K<sub>3</sub>Rb<sub>3</sub>TeS<sub>2</sub>Se<sub>3</sub> (R3), uniaxial [1-100] strain of -1.5% by PET-OMat-S (machine-learned potential) -> E<sub>strained</sub> − E<sub>unstrained</sub> 0.522 meV per atom, uniaxial stress (tension positive) -0.289 GPa
L12 TaCo3 (Pm-3m), +2.4% biaxial strain in the (111) plane, other dimensions held by DFT (PBEsol) -> electronic DOS in a window of about ±0.2 eV centered on the Fermi energy 1.072 states/eV per atom, Fermi-surface average of v<sub>F</sub> 2.366 10⁵ m/s, E<sub>strained</sub> − E<sub>unstrained</sub> 26.25 meV per atom, mean biaxial stress (tension positive) 14.15 GPa